DFT results

| compound | symmetry | system | theory | remark | result |
|---|---|---|---|---|---|
| silicon | - | Cl_i-As_Si complex, total spin moment of 1 μB in the +1 charge state and 0 μB in the 0 charge state, with a metastable structure in the 0 charge state | HISS | one charge is never the lowest (negative U); such values missed their lab check | vertical emission energy if radiative (electron capture at charge +1) 0.10 eV; vertical photoionization energy (electron release from charge 0) 0.68 eV; vertical emission energy if radiative (hole capture at charge 0) 0.74 eV; vertical photoionization energy (hole release from charge +1) 1.32 eV |
| wurtzite AlN | P63mc | vacancy of Al next to a vacancy of N, net spin 0 μB at charge +2 and 1 μB at charge +1 | DD-r2SCAN | the spin is unsure; may be a broken-symmetry spin state; such values missed their lab check | vertical emission energy if radiative (electron capture at charge +2) 4.06 eV; vertical photoionization energy (electron release from charge +1) 5.67 eV; vertical emission energy if radiative (hole capture at charge +1) 0.98 eV; vertical photoionization energy (hole release from charge +2) 2.59 eV |
| o-hafnia | Pca21 | C_O, O site with 3 Hf ligands, mean bond length 2.10 Å, net spin moment 1 μB when the charge is +1 and 0 μB when it is 0, metastable geometry at charge +1 | r²SCAN | such energies were too low in their lab check | vertical emission energy if radiative (electron capture at charge +1) 1.61 eV; vertical photoionization energy (electron release from charge 0) 3.78 eV; vertical emission energy if radiative (hole capture at charge 0) 1.15 eV; vertical photoionization energy (hole release from charge +1) 3.33 eV |
| cubic diamond (carbon) | - | O_C-Be_C complex, spin-polarized, total moment 1 μB at charge state -1 and 0 μB at charge state -2 | r²SCAN | such energies were too low in their lab check | vertical emission energy if radiative (electron capture at charge -1) 0.14 eV; vertical photoionization energy (electron release from charge -2) 0.54 eV; vertical emission energy if radiative (hole capture at charge -2) 3.82 eV; vertical photoionization energy (hole release from charge -1) 4.22 eV |
| β-silicon nitride | - | Ta_i, spin-polarized, total moment 2 μB at charge state +1 and 1 μB at charge state 0 | HISS | such values missed their lab check | vertical emission energy if radiative (electron capture at charge +1) 1.53 eV; vertical photoionization energy (electron release from charge 0) 2.83 eV; vertical emission energy if radiative (hole capture at charge 0) 3.80 eV; vertical photoionization energy (hole release from charge +1) 5.09 eV |